Calculated properties

the reaction (CH3)2NNH2* → CH3N(CH2)NH2* + H* on Ir(111) precovered with 7.8 Cl per nm², 1.03 nm² cell; harmonic transition-state theory on r2SCAN+rVV10//rev-vdW-DF2 (remark: the same calculation in rev-vdW-DF2 missed its lab check on clean surfaces' barriers; the search may have missed a lower arrangement of the layer; any barrier to entering the layer is left out; may be too fast, as any rise to the separated fragments isn't counted); log10(reaction probability per collision from the gas) at 300 °C, site blocking by the layer ignored: -0.1
HfO2(-111) (monoclinic, hydroxylated, 2.3 terminal OH nm⁻² + 2.3 bridging OH nm⁻²), C atom (bonded to 3 H and C; one of 3 alike) of intact adsorbed tBuNH2, adsorption density 0.76 nm⁻²; r2SCAN ΔSCF on r2SCAN+rVV10 geometries (remark: not checked against measurements); core-level C 1s binding-energy shift (relative to C bonded to 3 H and C in gaseous tBuNH2): -0.19 eV; initial-state part of the C 1s shift (relative to C bonded to 3 H and C in gaseous tBuNH2): 0.76 eV; final-state (screening) part of the C 1s shift (relative to C bonded to 3 H and C in gaseous tBuNH2): -0.95 eV
the gas-phase ligand exchange Hf(N(CH3)2)3Cp + SiH2Cl2 → Hf(N(CH3)2)2CpCl + SiH2ClN(CH3)2; transition-state theory with Eckart tunneling on ωB97M-V//ωB97X-D3(BJ) (remark: not checked against measurements; overstated, as the saddle lies below the reactants); log10 P_rxn (per collision, T = 100 °C, high-pressure limit): -8.5; log10 P_rxn (per collision, T = 200 °C, high-pressure limit): -8.5; log10 P_rxn (per collision, T = 300 °C, high-pressure limit): -8.4; log10 P_rxn (per collision, T = 400 °C, high-pressure limit): -8.3
V_N near the SiO2/Al0.25Ga0.75N interface on the polar faces of Al0.25Ga0.75N, 5.8-Å depth in Al0.25Ga0.75N relative to interface 2, (000-1) (N-polar) Al0.25Ga0.75N face adjoining SiO2, bonded to 2 Al plus 2 Ga atoms; r2SCAN (remark: one site in one model; one charge is only metastable; includes a wider rearrangement of the stack; the same calculation in HSE06 missed its lab check); thermodynamic charge transition level ε(0/-1) referenced to the Al0.25Ga0.75N valence band maximum: 2.96 eV
near-interface O vacancy in a-SiO2/β-Ga2O3(-201), layer: amorphous SiO2, distance from interface 2: 4.2 Å, bonded atoms: 2 Si; HSE06 (remark: one site in one model; this method missed its lab check); trap energy ET − EV for the +1/0 transition, with respect to the a-SiO2 valence band: 3.84 eV; conduction band minimum of amorphous SiO2 minus the (+1/0) charge transition level: 3.63 eV
a Ga vacancy near the interface of Si3N4 on the polar faces of Al0.25Ga0.75N, 3.2 Å into the Al0.25Ga0.75N from interface 1, the metal face, (0001), of Al0.25Ga0.75N against Si3N4, at a site bonded to 4 N; HSE06 (remark: one site in one model; the defect moves or rebonds away from this site; this method missed its lab check); one third of the trace of the 69Ga hyperfine tensor A, atom with the most spin, charge state +2: 147.8 MHz
sinoite (disilicon dinitride oxide), P-for-Si substitution complexed with a F-for-O substitution (P_Si–F_O), charge -1, spin 1/2, about C1 symmetry, nucleus: N with 2 Si at 1.66 to 1.67 Å and 1 P at 2.13 Å, 2.13 Å from the atom with the most spin; DD-PBE0 on HSE06 geometries (remark: this charge is never the stable one); a_iso(¹⁴N): 63.2 MHz; axial part b of the ¹⁴N hyperfine interaction (A∥ = a_iso + 2b): 5.50 MHz; e²Qq/h (¹⁴N): -1.89 MHz; net unpaired spin inside the atomic Voronoi polyhedron: 0.127 electrons
antipolar Pbca-HfO2 with 6.25% of the host cations replaced by yttrium and 1.56% of the oxygen sites left vacant to compensate, polar-phase (111) in-plane lattice, ε∥ = -2%, this phase in its lowest-energy epitaxial orientation, single quasirandom Hf30Y2O63 supercell; r2SCAN+rVV10 (remark: not checked against measurements); shortest edge length of the pseudo-cubic unit cell: 4.995 Å; intermediate pseudocubic lattice parameter: 5.036 Å; longest pseudocubic lattice parameter: 5.186 Å
O3 adsorbed on bare GaSb(110), coverage 0.63 per nm², intact; RPBE-D3//r2SCAN+rVV10 (remark: the same calculation in r2SCAN+rVV10 missed its lab check; at best metastable, as a reacted form is lower in r2SCAN+rVV10; a bond of the surface opens); E_slab+ads − E_slab − E_ads,free: -1.95 eV
β-gallium oxide in C2/m, #12, N interstitial defect (N_i), 1 × 10²⁰ cm⁻³ neutral defects, each with 1 unpaired spin; PBEsol (partly with r2SCAN force constants) + T-matrix and Boltzmann transport (remark: the same calculation in r2SCAN missed its lab check; leaves out scattering by the defect's spin or reorientation); mode-averaged phonon-defect scattering rate at ν = 1.5 THz: 1.6 ns⁻¹; mode-averaged phonon-defect scattering rate at ν = 2 THz: 6.1 ns⁻¹; mode-averaged phonon-defect scattering rate at ν = 3 THz: 45 ns⁻¹; mode-averaged phonon-defect scattering rate at ν = 4 THz: 61 ns⁻¹; mode-averaged phonon-defect scattering rate at ν = 6 THz: 70 ns⁻¹
gaseous YH(OMe)2, name: hydridodimethoxoyttrium; binary-encounter-Bethe (BEB) theory on G0W0 levels//ωB97X-D3(BJ) (remark: not checked against measurements); electron-impact total ionization cross section (TICS) at 70 eV: 15.3 Å²; electron-impact total ionization cross section (TICS) at 100 eV: 14.9 Å²; electron-impact total ionization cross section (TICS) at 200 eV: 12.0 Å²; electron-impact total ionization cross section (TICS) at 500 eV: 7.15 Å²; electron-impact total ionization cross section (TICS) at 1000 eV: 4.36 Å²
oxygen ingress at the (0001) face of ruthenium, adsorbed oxygen at 15.7 atoms per nm² (9 per cell), only the most loosely bound atom below the surface, moving from its most favorable site at most 2.15 Å deep to the most favorable one between 2.15 and 4.3 Å deep; rev-vdW-DF2 + harmonic transition-state theory (remark: not checked against measurements); decimal logarithm of the rate constant k in reciprocal seconds at 200 °C: -4.8; decimal logarithm of the rate constant k in reciprocal seconds at 300 °C: -1.7; decimal logarithm of the rate constant k in reciprocal seconds at 400 °C: 0.5
isolated neutral Ni–Ni diatomic system, lowest-lying state found, central collision (b = 0), energy in the centre-of-mass frame; scalar-relativistic CCSD(T) (remark: not checked against measurements; a point of its curve is missing; less sure, as one determinant describes the pair poorly); closest-approach distance at 1 eV: 1.652 Å
Mo((CH3)3CN)2(N(CH3)2)2 adsorbed on Mo(110) precovered with 5.7 CH3 per nm², lateral cell area: 1.75 nm²; rev-vdW-DF2 (remark: this method missed its lab check on clean surfaces; it binds differently on the clean surface); coverage-induced change in adsorption energy from the clean surface (positive if weaker): 3.85 eV
short-circuited IrO2(100)/Pca2_1-Hf0.5Zr0.5O2(001)/IrO2(100) heterostructure with each electrode terminated by its O plane, 8 cation planes thick, ordered alloy, rutile IrO2 strained to fit the film, abrupt single-domain model, polarization counted from cubic fluorite, with 1 O added for each outermost cation at its top interface, polarized toward the top interface; LDA on r2SCAN+rVV10 geometries (remark: not checked against measurements; the reference film became distorted at an interface; includes any change in the interface's reconstruction); uncorrected oxygen incorporation energy at the stoichiometric interface with respect to O2 at 0 K: -0.65 eV per O added
HfSe2 in P-3m1, (10-10) surface, 1T polytype, 16.2 Å slab, relaxed in the 1×1 cell, cut between atomic planes 1.08 Å apart, with Se outermost on both sides, for the outermost Se atom; r2SCAN+rVV10; outward displacement from the ideal bulk position: 0.24 Å; in-plane displacement from the bulk position: 0.28 Å; partial charge from Bader analysis: -0.96 e; d_min(Se-Hf): 2.549 Å
α-In2Se3-type monolayer AlGaTe3 (Te-Al-Te-Ga-Te, bottom to top), reversed polarity (4-fold metal at top), cell clamped to the polar one (4-fold metal at bottom); LDA (remark: not checked against measurements; the polar form is unstable); electric potential of the vacuum above relative to the vacuum below: 1.172 V
orthorhombic rhodium silicide in Pnma, #62, Cd interstitial defect (Cd_i); optB86b-vdW on r2SCAN geometries (remark: not checked against measurements; it pushes an atom of Rh off its site); heat of solution of Cd from bulk cadmium: 3.93 eV
HfSiO4 in non-crystalline form, reaction Si-O + NH3 → Si-NH2 + H-O of one molecule with one Si-O bond, one bond chosen as representative, 1.62 Å long, coordination 4 O at the attacked Si and 2 Si at the leaving O, angle at that O 133°; transition-state theory on r2SCAN+rVV10 (remark: not checked against measurements; a learned potential made the glass; other bonds change too; includes the molecule's move from another atom, where it may react more easily; a higher saddle may lie on the way; the search may have missed a lower form; no tunnelling or back reaction); log₁₀ A (pre-exponential factor A in s⁻¹, with zero-point correction, 25 °C): 14.7; log₁₀ A (pre-exponential factor A in s⁻¹, with zero-point correction, 400 °C): 13.5; log₁₀ A (pre-exponential factor A in s⁻¹, with zero-point correction, 900 °C): 13.1
S-covered Ag(111) at a coverage of 4.6 S atoms/nm², starting from the clean surface, reaction S(g) → S(surface), A = 0.86 nm² per surface cell; rev-vdW-DF2//r2SCAN+rVV10 (remark: r2SCAN+rVV10 missed its lab check; a rebuilt layer, which a real surface needn't reach); mean reaction energy between zero coverage and this coverage: -3.66 eV
the gas-phase dissociative electron attachment e⁻ + As(OH)(OiPr)2 → As(OiPr)2⁻ + OH; PBE0-D3(BJ)//ωB97X-D3(BJ) (remark: not checked against measurements); 0 K thermochemical limit for the reaction: 2.83 eV
amorphous In-Zn oxide (In:Zn = 1:5), In atom (neighbours O at 2.06, 2.14, 2.14 and 2.27 Å; H at 1.81 Å; nearest metal Zn at 3.00 Å; 1.81 Å from the defect) at an O vacancy holding one H (charge 0; as H on metal; the missing O was bonded to 3 In; nearest metals In at 2.1 Å, In at 2.2 Å, In at 2.8 Å, In at 3.5 Å and Zn at 3.6 Å); HSE06 on r2SCAN geometries (remark: not checked against measurements; a learned potential made the glass; it may ionize in a larger cell; this method's Ga and In couplings were 30 to 70% too small in two measured radicals; the isotropic part lacks core polarization; this form is never the stable one in HSE06); ¹¹⁵In Fermi contact hyperfine coupling: -31.4 MHz; smallest-magnitude eigenvalue of the In-115 hyperfine matrix: -19.4 MHz; ¹¹⁵In hyperfine coupling tensor principal component (intermediate in magnitude): -36.6 MHz; ¹¹⁵In HFCC (largest-magnitude principal component): -38.2 MHz
Ge(111):H, reaction SiCl2(g) + H* → SiHCl2* (insertion in a surface bond) at a surface Ge atom, lateral cell area of 1.25 nm²; transition-state theory on HSE06-D3(BJ)//r2SCAN+rVV10 (remark: not checked against measurements); lg(r/s⁻¹) per free surface site, gas → TS, 1 Torr, 300 °C: 2.3; lg(r/s⁻¹) per free surface site, gas → TS, 1 Torr, 400 °C: 2.2; lg(r/s⁻¹) per free surface site, gas → TS, 1 Torr, 500 °C: 2.1; log10 of the rate constant in s⁻¹ from the adsorbed state at 300 °C: 7.8; log10 of the rate constant in s⁻¹ from the adsorbed state at 400 °C: 8.5; log10 of the rate constant in s⁻¹ from the adsorbed state at 500 °C: 9.0
wurtzite aluminum nitride in P6_3mc, #186, Zn-for-Al substitution complexed with a Si-for-Al substitution (Zn_Al–Si_Al), net charge 0 e; r2SCAN (remark: such values missed their lab check, which had only other elements); initial-state ΔBE(Al 2p) vs. defect-free crystal (single atom at r = 2.6 Å from defect center): 0.02 eV; initial-state ΔBE(Al 2p) vs. defect-free crystal (single atom at r = 2.7 Å from defect center): 0.05 eV; initial-state ΔEB(Al 2p), defective minus perfect crystal, for a single atom 3.4 Å from the defect centre (lower signed value of 2 site types there): -0.21 eV; Al 2p BE shift vs. defect-free bulk in the initial-state approximation (single atom 3.4 Å from the defect centre, higher-valued of 2 environments at this distance): 0.25 eV; initial-state ΔEB(Al 2p), defective minus perfect crystal, for a single atom 4.1 Å from the defect centre (lower signed value of 2 site types there): -0.22 eV; aluminum 2p initial-state chemical shift in binding energy, referenced to the perfect lattice and averaged over the 3 atoms in the higher-valued of 2 distinct sets lying 4.1 Å from the centre of the defect: 0.26 eV
non-crystalline HfO2 layer over a non-crystalline In2O3 underlayer, In atom (bonded to 5 O at 2.13 to 2.23 Å; 4.7 Å from the defect's centre; 6.1 Å into the amorphous In2O3 from the other interface) at N on O's site with added H (charge +6; 4.6 Å into the amorphous In2O3 from the interface) in a stack; PBEsol ΔSCF on HSE06 geometries (remark: atoms' shifts narrowly missed their lab check; one small model of the interface; includes a wider rearrangement of the stack; an unsure alignment; atoms move off their sites); defect-induced shift in the In 3d binding energy of the same atom: 0.73 eV; initial-state contribution to the In 3d core-level shift relative to the same atom without the defect: 0.79 eV; final-state component of the In 3d CLS vs. the same atom in the defect-free cell: -0.06 eV
non-crystalline In-Ga oxide of metal composition In:Ga = 2:1, In atom (bonded to 4 O and 1 H; to 5 O without the defect; 1.95 Å from the defect) at an O vacancy holding two H (charge 0; as two H on metals; the missing O was bonded to 2 In and 2 Ga; nearest metals Ga at 2.0 Å, Ga at 2.0 Å, In at 2.6 Å, In at 2.6 Å and Ga at 3.5 Å); r2SCAN (remark: not checked against measurements; a learned potential made the glass; with the core hole its sign may differ); initial-state chemical shift of the In 1s binding energy from its mean in the defect-free film: 0.40 eV; initial-state In 1s core-level shift (CLS) from the same atom's binding energy in the pristine structure: -0.12 eV
additional iridium atom in the amorphous Na2Si2O5 matrix, total charge +2, sample mean over the set of cells; r2SCAN (remark: a learned potential made the glass); Ir Bader charge, transition-state configuration of migration: 0.92 e; net spin moment at the transition state of migration: 1 μ_B; minimum Ir–neighbour separation at the saddle point of the migration path: 1.94 Å; strain energy of the amorphous host at the migration saddle point: 5.11 eV
beta-silicon nitride in P6_3/m, #176, H-for-N substitution (H_N), Wyckoff 2c N site on the threefold axis, charge state -2, H displaced off the site like an interstitial next to a vacancy, without free-carrier scattering, defect density 1×10^20 cm^-3; PBEsol (partly with r2SCAN force constants) + T-matrix and Boltzmann transport (remark: the same calculation in r2SCAN missed its lab check on dopants that give free carriers; the defect's scattering is probably a little low; this method makes the pure crystal's conductivity far too high; rough, as an atom is too loosely held to be harmonic); mode-averaged phonon-defect scattering rate at ν = 2 THz: 1.9 ns⁻¹; mode-averaged phonon-defect scattering rate at ν = 3 THz: 11 ns⁻¹; mode-averaged phonon-defect scattering rate at ν = 4 THz: 29 ns⁻¹; mode-averaged phonon-defect scattering rate at ν = 6 THz: 130 ns⁻¹; mode-averaged phonon-defect scattering rate at ν = 8 THz: 130 ns⁻¹; mode-averaged phonon-defect scattering rate at ν = 12 THz: 150 ns⁻¹
wurtzite gallium nitride in P6_3mc, #186, In-for-Ga substitution complexed with a Ca-for-Ga substitution (In_Ga–Ca_Ga), charge +1, spin 1, about Cs symmetry, nucleus: Ga with 4 N at 1.93 to 1.96 Å, 1.96 Å from the atom with the most spin, mean of 2 alike; DD-PBE0 on HSE06 geometries (remark: the isotropic part lacks core polarization); ⁶⁹Ga isotropic hyperfine coupling: -47.9 MHz; Ga-69 dipolar hyperfine constant A_dip (A∥ = A_iso + 2A_dip): 1.20 MHz
Si(100)-(2×1) with Cl-saturated dimers (1 Cl on each dimer Si), one impact of a neutral 25 eV Xe atom, normal incidence, b = 1.91 Å and 0.14 Å to Si atoms at 1.2 Å and 2.5 Å below the top respectively, Ts = 0 K; r2SCAN (remark: not checked against measurements; not converged with the k-mesh; a longer run might end differently; one trajectory, not a mean); post-impact energy change, relaxed slab holding the Xe plus departed species at rest, referenced to the pristine slab plus free projectile: 8.04 eV
a-In–Ga–Zn–O with cation ratio In:Ga:Zn = 1:2:1, In atom (neighbours O at 2.09, 2.17, 2.18, 2.19 and 2.25 Å; nearest metal Ga at 3.06 Å; 3.38 Å from the defect) at interstitial H (charge +1; as a hydroxyl; nearest metals Ga at 2.4 Å, Ga at 2.5 Å, In at 2.6 Å, Ga at 2.7 Å and In at 3.0 Å); r2SCAN ΔSCF (remark: not checked against measurements; a learned potential made the glass; without the cell's charged background, about 0.2 eV higher per unit of positive charge); In 3d core-level binding energy shift relative to the In average in the defect-free film: 0.67 eV
reaction SiH3Cl* → SiH2Cl* + H* on Si-terminated Mo3Si(110) precovered with 3.7 N(CH3)2 per nm², lateral cell area: 1.35 nm²; harmonic transition-state theory on RPBE//rev-vdW-DF2 (remark: an adsorbed state may be short-lived; the layer rearranges into a higher form than its reference, and a lower one may exist; the search may have missed a lower arrangement of the layer); log10(k1/s⁻¹), forward step, T = 200 °C: 8.6; log10(k1/s⁻¹), forward step, T = 300 °C: 9.4; log10(k1/s⁻¹), forward step, T = 400 °C: 10.0